| Compound | Case | Functional | Remark | Barrier height measured from the adsorbed state [eV] | Energy of the TS referenced to the separated reactants [eV] | Reverse activation energy from an intermediate [eV] | Maximum energy climb along the path through desorption, from any state to a later one [eV] |
|---|---|---|---|---|---|---|---|
| amorphous SiO2 with 4.1 OH per nm² | etch step (*O)3Si(OH) + HF(g) + NH3(g) → (*O)3SiF + H2O(g) + NH3(g) (HF replacing OH, with NH3 as the proton's relay), at a site where one Si atom starts bonded to O at 1.60, O at 1.63, O at 1.64, O at 1.64 Å, 1.45 nm² cell | rev-vdW-DF2//r2SCAN+rVV10 | r2SCAN+rVV10 missed its lab check on barriers; a higher saddle may lie on the way; one patch of a glass that a learned potential made; one site of one small amorphous model; the surface is metastable, as it has a lower form | 0.99 | -0.83 | 0.31 | 1.59 |